Compound, System, Theory, Remark, log10 of the uptake rate ratio of Ru(0001) to Si₃N₄ at 150 °C, log10 of the uptake rate ratio of Ru(0001) to Si₃N₄ at 250 °C, log10 of the uptake rate ratio of Ru(0001) to Si₃N₄ at 350 °C
bare Ru(0001) versus amorphous Si₃N₄ with 4.3 NH₂ and 4.3 NH per nm², "initial uptake of tris(acetylacetonato)ruthenium with no inhibitor, 10 Pa precursor partial pressure", transition-state theory on r2SCAN+rVV10 (no better than guessing on published processes), "this method missed its lab check on sticking probabilities; first steps on ideal surfaces, not a film's selectivity; one patch of a glass that a learned potential made; the slab has a lower form; this approach missed its lab check on selectivity; uptake on Ru(0001) may be too high", 14.2, 13.0, 12.1